{"formula": "Zr2Si3C4Ge", "sg": "R3m", "xc": "rev-vdW-DF2", "E_f [eV/atom]": -0.06}
{"formula": "Cs2AgSbI6", "sg": "P4/mmm", "case": "+2.4% biaxial strain in the (100) plane", "xc": "DFT-PBEsol", "lattice parameter c [Å]": 12.37, "crystal density [g/cm³]": 4.794, "mean nearest-neighbour (NN) spacing [Å]": 3.151, "shortest I nearest-neighbour distance [Å]": 2.914, "maximum distance from I to its first-shell neighbors [Å]": 3.175, "lattice strain Δd/d0 of the (100) planes [%]": -1.237}
{"formula": "ordered As2S1.5Se1.5", "sg": "Cm", "case": "under biaxial strain of -2.25% in the (100) plane", "experimental value": "unstrained As2S1.5Se1.5 (amorphous): optical gap = 2.0 eV", "xc": "PBE0@PBE", "calculated band gap [eV]": 1.55}
{"formula": "AgAuSe", "sg": "Cmcm", "xc": "optB88-vdW", "remark": "doubtful: it relaxed to a cell whose proportions differ from the given one's by over 8%", "K0 [GPa]": 48}
{"formula": "BaHf3O6", "sg": "P4/mmm", "case": "constrained to the BaTi3O6 lattice", "xc": "DFT-PBE", "mean nearest-neighbour (NN) spacing [Å]": 2.102, "first-shell ⟨d⟩ at the Hf site [Å]": 2.306}
{"formula": "Rb2PtS2", "sg": "Immm", "case": "-1.2% [100] uniaxial strain", "xc": "DFT-r2SCAN", "remark": "doubtful", "directionally averaged hole effective mass (harmonic mean) [mₑ]": 1.466}
{"formula": "NbTiV2O8", "sg": "Imm2", "xc": "DFT (LDA)", "volume per atom [Å^3/atom]": 10.1}
{"formula": "ordered AlSb0.5As0.5", "sg": "R3m", "case": "under biaxial strain of -1.6% in the (0001) plane", "xc": "HSE06@PBE", "calculated smallest valence-to-conduction band gap at the same k-point [eV]": 1.046}
{"formula": "TaNbN2", "sg": "Imm2", "xc": "SevenNet-l3i5 (machine-learned potential)", "K0 [GPa]": 282}
{"formula": "WCrGe2Si2", "sg": "Amm2", "case": "under biaxial strain of +3% in the (001) plane", "xc": "r²SCAN+SOC", "total energy per atom referenced to zero strain [meV/atom]": 30.85, "mean in-plane stress σ∥ (positive = tensile) [GPa]": 11.48}
{"formula": "LiGaTi2O6", "sg": "P4/mmm", "xc": "SevenNet-0 (machine-learned potential)", "E_f [eV/atom]": -2.14}
{"formula": "ordered In0.5Al0.5P0.5As0.5", "sg": "P3m1", "case": "under biaxial strain of -2.4% in the (0001) plane", "xc": "PBE+D2", "calculated band gap [eV]": 0.54}
{"formula": "Mg3Na2P2S", "sg": "P4/mmm", "case": "under biaxial strain of -2.4% in the (001) plane", "xc": "DFT-r2SCAN", "lowest zone-center optical phonon frequency (negative if imaginary) [cm⁻¹]": 82.80}
{"formula": "Sr2ZrSnO6", "sg": "I4/m", "case": "-2% biaxial strain in the (110) plane", "xc": "DFT-PBEsol", "remark": "doubtful", "directionally averaged hole effective mass (harmonic mean) [mₑ]": 2.200}
{"formula": "In4Te2SeS", "sg": "Fmm2", "xc": "DFT-PBE", "E_f [eV/atom]": -0.35}
{"formula": "antifluorite Rb2S", "case": "under biaxial strain of -2% in the (001) plane", "xc": "GW (G0W0 from LDA)", "calculated smallest valence-to-conduction band gap at the same k-point [eV]": 3.946}
{"formula": "ordered K0.5Li0.5TaO3", "sg": "R3", "xc": "DFT-PBE", "remark": "doubtful", "directionally averaged hole effective mass (harmonic mean) [mₑ]": 1.893}
{"formula": "spinel LiTi2O4", "sg": "Fd-3m", "case": "under biaxial strain of +1.5% in the (001) plane", "xc": "DFT-PBE", "crystal density [g/cm³]": 3.628, "mean nearest-neighbour (NN) spacing [Å]": 2.009, "shortest O nearest-neighbour distance [Å]": 2.005, "maximum distance from O to its first-shell neighbors [Å]": 2.030, "lattice strain Δd/d0 of the (001) planes [%]": -1.456}
{"formula": "Ti2WCu3", "sg": "P3m1", "case": "at 15 GPa", "xc": "EAM (force field)", "volume per atom [Å^3/atom]": 13.5}
{"formula": "MoP", "sg": "P63/mmc", "case": "started as P63/mmc", "xc": "revTPSS", "remark": "doubtful: it includes the strain energy of another functional's geometry", "E_f [eV/atom]": -0.67}
{"formula": "C", "sg": "Fd-3m", "case": "-1.5% biaxial strain in the (111) plane", "experimental value": "unstrained C (diamond, Fd-3m): static permittivity = 5.5", "xc": "DFT-PBE", "ε(0)": 5.8}
{"formula": "rhombohedral CsGeCl3", "case": "+1.5% [1-100] uniaxial strain", "xc": "HSE06@PBE", "calculated smallest valence-to-conduction band gap at the same k-point [eV]": 2.833}
{"formula": "Sn4S7Se", "sg": "Cm", "xc": "DFT (LDA)", "remark": "doubtful", "effective mass of electrons [mₑ]": 0.31}
{"formula": "Pb2Si3C4Ge", "sg": "R3m", "xc": "rev-vdW-DF2", "volume per atom [Å^3/atom]": 15.4}
{"formula": "ordered GaSe0.75S0.25", "sg": "R3m", "case": "under biaxial strain of -0.8% in the (0001) plane", "xc": "PBE+D3(BJ)", "total energy per atom referenced to zero strain [meV/atom]": 1.245, "mean in-plane stress σ∥ (positive = tensile) [GPa]": -0.954}
{"formula": "MnCo3", "sg": "R-3m", "case": "under biaxial strain of -0.5% in the (0001) plane", "xc": "revPBE", "calculated band gap [eV]": 0.00}
{"formula": "rutile SnO2", "sg": "P4_2/mnm", "case": "-3% [001] uniaxial strain", "xc": "DFT-PBE", "directionally averaged hole effective mass (harmonic mean) [mₑ]": 1.452, "total energy per atom referenced to zero strain [meV/atom]": 11.16, "uniaxial normal stress (compression negative) [GPa]": -9.484}
{"formula": "ordered Ta0.5Nb0.5WSe4", "sg": "Pmm2", "case": "(010) plane strained biaxially by -3.6%, remaining dimensions unchanged", "xc": "DFT (LDA)", "mean density of states in a window of roughly ±0.4 eV centred on EF [states/eV per atom]": 0.393}
{"formula": "MnVO4", "sg": "Cmcm", "case": "-3% [100] uniaxial strain", "xc": "DFT (LDA)", "magnetic moment per atom [μ_B/atom]": 0.34}
{"formula": "ordered ZnS0.5Se0.25Te0.25", "sg": "P3m1", "case": "P3m1 ordering, 30% unlike pairs", "xc": "DFT (LDA)", "remark": "doubtful: it includes the strain energy of another functional's geometry", "E_f [eV/atom]": -0.62}
{"formula": "BaSrTi2O6", "sg": "Fm-3m", "xc": "rVV10", "volume per atom [Å^3/atom]": 12.8}
{"formula": "YHfCu2Si4", "sg": "P4mm", "xc": "DFT-PBEsol", "volume per atom [Å^3/atom]": 16.1}